{"compound": "TaNi2Al", "space_group": "Fm-3m", "system": "(110) surface, 12.6 Å film", "method": "hybrid DFT (HSE06)", "remark": "doubtful: it includes the strain energy of another functional's geometry", "surface energy [J/m²]": 2.23}
{"compound": "Mg3CuAl3Ge2", "space_group": "P-62m", "system": "(10-10) surface, 17.4 Å film", "method": "hybrid DFT (HSE06)", "remark": "doubtful: it includes the strain energy of another functional's geometry", "surface energy [J/m²]": 0.82}